First-principles data

O vacancy with 2 added H atoms near the amorphous Al2O3/amorphous InGa3Zn2O8 interface, 4.9 Å into the amorphous InGa3Zn2O8 from interface 1 | HSE (remark: one site in one model; the passivant doesn't stay bonded at the defect; not checked against measurements) | binding energy (positive if bound) relative to 2 separate atoms of interstitial H 5.5 Å into the amorphous InGa3Zn2O8 (Fermi level at the CBM of amorphous InGa3Zn2O8) -0.48 eV